Calculated properties

* the reaction Rh(CH2CHCH2)* → Rh* + CH2CHCH2* on Al/Rh-terminated RhAl(110) precovered with 3.0 I per nm², 1.01 nm² cell: rev-vdW-DF2 (remark: this method missed its lab check on clean surfaces' barriers; DFT didn't follow the whole path) activation barrier from the adsorbed reactant 1.24 eV, reverse activation barrier from the separately adsorbed products 1.03 eV, energy of the transition state less that on the clean surface, both relative to the gas -0.28 eV